Na2Pb2Ge2O7 in P-3 by r2SCAN meta-GGA → computed direct gap Eg^dir 3.49 eV, computed Eg (with SOC) 3.05 eV
TiTaCrRh in F-43m by r2SCAN meta-GGA → L* (CIELAB colour) 85, color coordinate a* -5, b* value 3, C*ab 5
Pd8GaSb2 in C2/m by r2SCAN meta-GGA → volume-normalized absorption cross section of a small nanosphere in water (400–700 nm) 21 μm²/μm³, volume-normalized absorption cross section of a small nanosphere in water (700–1350 nm) 5.8 μm²/μm³
Na4BiIn3O8 in R-3m by r2SCAN + SOC → valence-band spin splitting 0.00 meV, valence-band spin-splitting strength αv 0.00 eV Å, SOC-induced conduction-band spin splitting 0.00 meV, spin-splitting coefficient αCB 0.00 eV Å
BaCF in C2/m by HSE06 hybrid DFT → computed direct gap Eg^dir 4.76 eV, computed Eg (with SOC) 4.59 eV
LiAgSn2Br6 in R3 by HSE06 hybrid DFT → computed direct gap Eg^dir 3.53 eV, computed Eg (with SOC) 3.24 eV, computed minimum direct band gap with spin-orbit coupling 3.24 eV
Pd7ZnBi2As2 in C2/m by r2SCAN meta-GGA → average interband contribution to Im(ε) in the 800–2500 nm range 52
Rb2NiRh3F12 in R-3m by HSE06 hybrid DFT → computed band gap 0.00 eV
Y3WO6(BO3) in P63 by r2SCAN meta-GGA → dNN(B–O) 1.37 angstrom, dNN(W–O) 1.87 angstrom, dNN(Y–O) 2.24 angstrom
Y4CuO7 in C2/m by r2SCAN meta-GGA → net spin moment 0.00 μB/atom
CsCuPo in C2/m by r2SCAN shifted to the HSE06 gap + SOC → computed absorption threshold measured from the band-gap energy 0.01 eV, E_onset (direct absorption, α = 10/μm) 2.11 eV, direct absorption coefficient at 589 nm 10 per μm, photovoltaic efficiency limit of a 0.5 μm film from direct optical transitions 22.0 %
La3Al3Ge2 in Cmcm by r2SCAN meta-GGA → nearest-neighbour spacing d(Al–Al) 2.48 angstrom, dNN(Al–Ge) 2.51 angstrom, dNN(La–Al) 3.13 angstrom, dNN(La–Ge) 3.17 angstrom
MnCo4Sn6 in Cm by r2SCAN meta-GGA → Vzz(Mn) 3.28 ×10²¹ V/m², (Vxx − Vyy)/Vzz at the Mn site 0.24, size of the Mn NMR quadrupolar coupling CQ 26.2 MHz, max. NQR freq. (Mn) 7.76 MHz
TiCoPdSn in I-4m2 by r2SCAN meta-GGA → average Bader volume of Ti 10.3 Å^3, average Bader volume of Co 14.5 Å^3, average Bader volume of Pd 18.6 Å^3, average Bader volume of Sn 18.2 Å^3
Na2CuSb2 in C2/m by r2SCAN+rVV10 → formation energy per atom -0.32 eV per atom
SrCaCdP2 in Cmc21 by r2SCAN+rVV10 → E(VB) − E(VB−1) 0.00 eV
NH4OCN in P4/nmm by r2SCAN+rVV10 → electron density-of-states effective mass 0.60 m₀, Nc at 300 K 1.2e+19 cm⁻³, energy separation between the two lowest conduction bands 2.30 eV, mh 5.4 m₀, hole density-of-states effective mass 7.9 m₀, effective DOS Nv (T = 300 K) 5.6e+20 cm⁻³
distorted inverse spinel lithium copper vanadate by r2SCAN meta-GGA → E_above_hull 5 meV per atom, atomization energy per atom 5.10 eV per atom, D_calc 4.34 g/cm3
KTaSiO5 in C2/c by r2SCAN shifted to the HSE06 gap → E_onset (direct absorption, α = 1/μm) 5.28 eV, computed absorption threshold measured from the band-gap energy 0.17 eV, E_onset (direct absorption, α = 10/μm) 5.65 eV, direct absorption coefficient at 589 nm 0.00 per μm, photovoltaic efficiency limit of a 0.5 μm film from direct optical transitions 0.0 %
KTl2BiCl6 in R3 by r2SCAN+rVV10 → E(VB) − E(VB−1) 0.17 eV
CdNi2F6 in P42/mnm by r2SCAN+U → electron effective mass 0.50 m₀
Y6GaAl5 in Cmmm by r2SCAN meta-GGA → Im ε_inter at ħω = 3 eV 16, Im ε_inter at ħω = 5 eV 4.4
Ti10CoSnSb4 in I422 by r2SCAN meta-GGA → bulk modulus 126 GPa
V6GeAs in Pm-3 by r2SCAN meta-GGA → volume-normalized absorption cross section of a small nanosphere in water (400–700 nm) 9.9 μm²/μm³, volume-normalized absorption cross section of a small nanosphere in water (700–1350 nm) 3.3 μm²/μm³